Formula	Method	Remark	Hf-C distance in the transition state (breaking bond) [Å]	Magnitude of the transition state's imaginary frequency (rigid slab) [cm-1]	Net Bader charge on the adsorbate in the transition state [e]	Zero-point correction to the forward barrier [eV]
reaction Hf(cyclo[CCHCHCHCH])(CH3)2(Cp)* → Hf(CH3)2(Cp)* + cyclo[CCHCHCHCH]* on Hf/N-terminated HfN(100)	rev-vdW-DF2	a much lower path may exist	2.46	29	-1.05	-0.01